First-principles data

| compound | space group | case | theory | result | experiment |
|---|---|---|---|---|---|
| zinc-blende ZnS | F-43m | - | r²SCAN | calculated minimum direct band gap 2.711 eV | band gap 3.68 eV (zincblende, 300 K) |
| KCrS2 | R-3m | -2.4% biaxial strain in the (0001) plane | GGA-PBEsol | calculated energy band gap 0.73 eV | - |